{"formula": "L12 Pt3Ag", "sg": "Pm-3m, #221", "case": "+1% equibiaxial strain in (110)", "xc": "WC", "remark": "doubtful", "mean Fermi velocity [10⁵ m/s]": 3.990}
{"formula": "NiAl2", "sg": "P-3m1, #164", "xc": "DFT-PBEsol", "remark": "doubtful", "mean Fermi velocity [10⁵ m/s]": 5.789}
{"formula": "CoAl3", "sg": "Pm-3m", "case": "+2.4% uniaxial strain along [111]", "xc": "WC", "remark": "doubtful", "mean Fermi velocity [10⁵ m/s]": 5.461}
{"formula": "WMoN2", "sg": "Pmm2, #25", "case": "-1% uniaxial deformation along [100]", "xc": "DFT-PBEsol", "mean Fermi velocity [10⁵ m/s]": 5.524}
{"formula": "L12 Pt3Ga", "sg": "Pm-3m, #221", "xc": "DFT (LDA)", "mean Fermi velocity [10⁵ m/s]": 3.617, "shear modulus (Hill average) [GPa]": 98.13, "Young's modulus (Hill average) [GPa]": 262.1, "elastic constant C11 [GPa]": 366.9, "elastic constant C12 [GPa]": 215.3, "elastic constant C44 [GPa]": 116.6}
{"formula": "Te", "sg": "C2/m", "xc": "DFT-PBEsol", "mean Fermi velocity [10⁵ m/s]": 6.380}
{"formula": "NaSb", "sg": "P4/mmm, #123", "xc": "AM05", "mean Fermi velocity [10⁵ m/s]": 10.48}
{"formula": "V2MoRu", "sg": "Fm-3m, #225", "xc": "WC", "remark": "doubtful", "mean Fermi velocity [10⁵ m/s]": 3.060}
{"formula": "CsCl-type IrAl", "xc": "DFT-r2SCAN", "mean Fermi velocity [10⁵ m/s]": 5.046, "Drude plasma energy (mean over directions) [eV]": 4.329, "resistivity times mean free path, ρλ (mean over directions) [10⁻¹⁶ Ω m²]": 24.37}
{"formula": "CdHgTe2", "sg": "P-6m2, #187", "xc": "DFT-PBE", "mean Fermi velocity [10⁵ m/s]": 2.769}
{"formula": "NaSn2", "sg": "I4/mmm, #139", "xc": "DFT-r2SCAN", "remark": "doubtful", "mean Fermi velocity [10⁵ m/s]": 8.786}
{"formula": "titanium monosulphide (TiS)", "sg": "P-6m2, #187", "case": "-1% uniaxial deformation along [0001]", "xc": "DFT-PBE", "mean Fermi velocity [10⁵ m/s]": 2.174, "energy relative to the unstrained cell [meV/atom]": 1.543, "uniaxial stress, positive in tension [GPa]": -2.783}
{"formula": "Al2PAs", "sg": "R-3m, #166", "xc": "LDA (VWN)+SOC", "remark": "doubtful", "mean Fermi velocity [10⁵ m/s]": 7.759}
{"formula": "TaVN2", "sg": "P4/mmm", "xc": "DFT-r2SCAN", "remark": "doubtful", "mean Fermi velocity [10⁵ m/s]": 4.276}
{"formula": "TiTaRu2", "sg": "Fm-3m, #225", "xc": "DFT (LDA)", "mean Fermi velocity [10⁵ m/s]": 3.520}
{"formula": "LaPb3", "sg": "Pm-3m, #221", "case": "in the unit cell of LaSn3", "xc": "DFT-PBE", "remark": "doubtful", "mean Fermi velocity [10⁵ m/s]": 5.359}
{"formula": "HfTiSi2", "sg": "Cmmm, #65", "xc": "vdW-DF-cx", "remark": "doubtful", "mean Fermi velocity [10⁵ m/s]": 3.884}
{"formula": "hafnium(III) nitride (HfN)", "sg": "P63/mmc, #194", "xc": "DFT-PBEsol", "remark": "doubtful", "mean Fermi velocity [10⁵ m/s]": 5.088}
{"formula": "PdAu", "sg": "R-3m, #166", "case": "+2.4% uniaxial deformation along [1-100]", "xc": "rev-vdW-DF2", "mean Fermi velocity [10⁵ m/s]": 4.822, "energy relative to the unstrained cell [meV/atom]": 3.140, "uniaxial stress, positive in tension [GPa]": 2.549}
{"formula": "Sn3Sb", "sg": "Pm, #6", "case": "in the unit cell of Bi3Sb", "xc": "DFT-PBEsol", "remark": "doubtful", "mean Fermi velocity [10⁵ m/s]": 7.347}
{"formula": "tantalum(III) nitride (TaN)", "sg": "P63mc, #186", "xc": "DFT-PBE", "remark": "doubtful", "mean Fermi velocity [10⁵ m/s]": 2.995}
{"formula": "dhcp La", "sg": "P63/mmc", "case": "started as P63/mmc", "xc": "DFT-r2SCAN", "remark": "doubtful", "mean Fermi velocity [10⁵ m/s]": 2.572}
{"formula": "ScIn3", "sg": "Pm-3m, #221", "case": "in the unit cell of LaIn3", "xc": "DFT-PBEsol", "mean Fermi velocity [10⁵ m/s]": 6.117, "shear modulus (Hill average) [GPa]": 10.20, "Young's modulus (Hill average) [GPa]": 27.13, "elastic constant C11 [GPa]": 45.67, "elastic constant C12 [GPa]": 17.08, "elastic constant C44 [GPa]": 8.11}
{"formula": "LiCu2", "sg": "P6/mmm, #191", "xc": "rSCAN", "remark": "doubtful", "mean Fermi velocity [10⁵ m/s]": 9.691}